Calculated properties

intermetallic MoAg (#38) by DFT (r2SCAN) → resistivity at 300 K 66.1 μΩ cm